Compound  Space group  Case  Method  Result
TiTa6W5  Immm  neutral point defect Ti_Ta (next to 1 Ti and 7 W), 24-site supercell  r²SCAN+SOC  near-Fermi-level density of states (DOS, window half-width ≈ 0.4 eV) 0.922 states/eV per atom
Hf2Nb2CN3(110) surface  P2/m  slab thickness = 10.7 Å  r2SCAN  near-Fermi-level density of states (DOS, window half-width ≈ 0.2 eV) 0.338 states/eV per atom
Sc2IrCoGa4(010) surface  Amm2  slab thickness = 6.1 Å  r2SCAN  vacuum work function 4.32 eV
CdCl2  R-3m  sheet, 1 layer  rev-vdW-DF2  effective mass of electrons 0.46 mₑ
InS  Pnnm  point defect Ti_In, dopant: Ti, 25%  HSE06  calculated energy of the lowest unoccupied state relative to the highest occupied state 0.889 eV; net spin magnetic moment per cell 1 μ_B; maximum local spin moment 0.871 μ_B
Sn2Si2CGe3  Cmm2  -  PET-OMat-S (machine-learned potential)  G_Hill 44.00 GPa; Young's modulus E in the Hill approximation 109.0 GPa; Poisson's ratio (Hill) 0.239; Vickers hardness HV from an empirical formula 6.644 GPa
CrIr5  P4/mmm  (110) surface, 3.8 Å film  optB88-vdW  near-Fermi-level density of states (DOS, window half-width ≈ 0.2 eV) 1.881 states/eV per atom
CrMnPd6  P4/mmm  point defect Mo_Mn, on 1 of 4 sublattice sites  r2SCAN  near-Fermi-level density of states (DOS, window half-width ≈ 0.4 eV) 1.002 states/eV per atom; spin polarisation near the Fermi level 29.59 %; net spin magnetic moment per cell 26.92 μ_B; maximum local spin moment 4.322 μ_B
W4Ag  I4/m  Cd substituting for Ag, 1 in 5  r2SCAN  length of lattice vector a 7.140 Å; lattice constant c 3.189 Å; avg. dopant–NN distance (14 neighbors) 2.974 Å; relative change in mean atomic volume 0.514 %
NbMoSi  Pnma  -  vdW-DF-cx  near-Fermi-level density of states (DOS, window half-width ≈ 0.4 eV) 0.684 states/eV per atom
MgAgCu2(100) surface  I-4m2  slab thickness = 3.8 Å  HSE06  calculated band gap 0.00 eV
Ta5Te2  -  Nb substituting for Ta (next to 13 Ta and 1 Te) in a sheet, 1 in 20  HSE06  vacuum work function 3.77 eV
ordered Hf0.25Zr0.75O2  Cm  -  r²SCAN+rVV10  calculated maximum gap around the Fermi energy 4.560 eV; calculated energy of the lowest unoccupied state relative to the highest occupied state 4.560 eV
CuPd4O8  R3m  -  LDA  calculated band gap 0.00 eV
BaCaCdAs2(110) surface  Cmc21  slab thickness = 8.6 Å  HSE06  surface energy γ 0.83 J m-2
D019 Ti3Sn  P63/mmc  (10-11) surface, 10.3 Å film  LDA  vacuum work function 3.18 eV